Simulation summary

When dimethylbis(methylcyclopentadienyl)hafnium adsorbed on β-Si3N4(0001) with 6.0 OH and 6.0 NH per nm² (1.50 nm² cell) is calculated with ωB97M-V//r2SCAN+rVV10 (remark: not checked against measurements; the slab has a lower form), the adsorption energy of the intact molecule, negative when bound is -0.90 eV.
When GeH4 adsorbed on dimerized (100) face of Si0.5Ge0.5 (2×1 reconstruction, every dimer atom singly H-terminated) (in-plane cell area 1.22 nm²) is calculated with ωB97M-V//r2SCAN+rVV10 (remark: not checked against measurements; one random arrangement of the alloy), the adsorption energy of the intact molecule, negative when bound is -0.28 eV.
When H2 adsorbed on amorphous HfO2 (6.7 OH/nm²) after the reaction Mo(CO)6 → Mo(CO)5* + CO (in-plane cell area 1.19 nm²) is calculated with HSE06-D3(BJ)//r2SCAN+rVV10 (remark: not checked against measurements; one patch of a glass that a learned potential made), the adsorption energy of the intact molecule, negative when bound is -0.14 eV.
When SiH3(NSi2H6) adsorbed on a full inhibitor layer of aniline (bound by aniline → C6H6N* + ½ H2; 2.0 per nm²), less one molecule per cell, on bare W(110) (1.48 nm² cell) is calculated with rev-vdW-DF2//r2SCAN+rVV10 (remark: not checked against measurements), the adsorption energy of the intact molecule, negative when bound is -5.47 eV.
When tetrakis(dimethylamido)hafnium adsorbed on a full inhibitor layer of 2,2,6,6-tetramethyl-3,5-heptanedione (enol) (bound by Hthd → C11H19O2* + ½ H2; 1.9 per nm²), less one molecule per cell, on bare Ru(0001) (1.57 nm² cell) is calculated with optB88-vdW//r2SCAN+rVV10 (remark: not checked against measurements), the adsorption energy of the intact molecule, negative when bound is -1.38 eV.
When Mo(C6H6)2 adsorbed on Si(100)-(2×1), with one H on each dimer atom (1.18 nm² cell) is calculated with HSE06-D3(BJ)//r2SCAN+rVV10 (remark: not checked against measurements; a structure isn't fully relaxed), the adsorption energy of the intact molecule, negative when bound is -0.71 eV.
We ran r2SCAN+rVV10 on bis(ethylcyclopentadienyl)ruthenium adsorbed on a full inhibitor layer of 2,2,6,6-tetramethyl-3,5-heptanedione (enol) (bound by Hthd → C11H19O2* + ½ H2; 1.3 per nm²) on Cu(111) (clean surface) (in-plane cell area 1.48 nm²) (remark: not checked against measurements; the inhibitors move aside, over an unknown barrier) and found that its adsorption energy of the intact molecule, negative when bound is -0.76 eV.
When H2 adsorbed on a full inhibitor layer of (dimethylamino)trimethylsilane (bound by SiMe3(NMe2) + H* → SiC3H9* + C2H7N; 3.9 per nm²) on amorphous Ta2O5 with 4.7 OH per nm² (1.27 nm² cell) is calculated with r2SCAN+rVV10 (remark: this method missed its lab check on layers' densities and losses; one patch of a glass that a learned potential made; the slab has a lower form), the adsorption energy of the intact molecule, negative when bound is -0.06 eV.
We ran optB88-vdW//r2SCAN+rVV10 on MoO2Cl2 adsorbed on a full inhibitor layer of butylphosphonic acid (bound by BuPO3H2 + OH* → PC4H10O3* + H2O; 3.4 per nm²), less one molecule per cell, on amorphous MoO3 surface bearing 4.1 OH groups per square nanometer, a model of the native oxide on Mo metal (in-plane cell area 1.46 nm²) (remark: not checked against measurements; one patch of a glass that a learned potential made; the reference layer relaxed to a lower form) and found that its adsorption energy of the intact molecule, negative when bound is -0.80 eV.
We ran r2SCAN+rVV10 on MoCl5 adsorbed on a full inhibitor layer of (tert-butyl)(dimethylamino)dimethylsilane (bound by SiMe2(tBu)(NMe2) + H* → SiC6H15* + C2H7N; 2.1 per nm²) on amorphous SiO2 with 4.1 OH per 100 Å² of surface (in-plane cell area 1.45 nm²) (remark: not checked against measurements; one patch of a glass that a learned potential made; the slab has a lower form) and found that its adsorption energy of the intact molecule, negative when bound is -0.71 eV.
We ran r2SCAN+rVV10 on MoO2Cl2 adsorbed on a full inhibitor layer of trimethoxy(phenyl)silane (bound by SiPh(OMe)3 → SiC9H13O3* + ½ H2; 1.3 per nm²), less one molecule per cell, on Mo(110) (clean surface) (in-plane cell area 1.54 nm²) (remark: not checked against measurements) and found that its adsorption energy of the intact molecule, negative when bound is -5.49 eV.
When MoO2Cl2 adsorbed on a full inhibitor layer of benzenethiol (bound by PhSH + OH* → C6H5S* + H2O; 2.7 per nm²) on amorphous Al2O3 with 7.2 OH per 100 Å² of surface (in-plane cell area 1.11 nm²) is calculated with optB88-vdW//r2SCAN+rVV10 (remark: not checked against measurements; one patch of a glass that a learned potential made; the slab has a lower form), the adsorption energy of the intact molecule, negative when bound is -1.25 eV.
We ran rev-vdW-DF2//r2SCAN+rVV10 on butanethiol adsorbed on θ-TaN(0001), with a full layer of NH in the places of the next N (in-plane cell area 0.89 nm²) (remark: not checked against measurements; a structure isn't fully relaxed; its electronic state is in doubt) and found that its adsorption energy of the intact molecule, negative when bound is -0.53 eV.
When tetrakis(dimethylamido)hafnium adsorbed on a full inhibitor layer of ethanol (bound by EtOH → C2H5O* + ½ H2; 6.7 per nm²), less one molecule per cell, on bare TiN(100) surface (in-plane cell area 1.78 nm²) is calculated with r2SCAN+rVV10 (remark: not checked against measurements), the adsorption energy of the intact molecule, negative when bound is -0.73 eV.
When bis(tert-butylimido)bis(dimethylamido)molybdenum adsorbed on amorphous TiO2 with 4.1 OH per 100 Å² of surface (in-plane cell area 1.46 nm²) is calculated with ωB97M-V//r2SCAN+rVV10 (remark: not checked against measurements; one patch of a glass that a learned potential made), the adsorption energy of the intact molecule, negative when bound is -2.00 eV.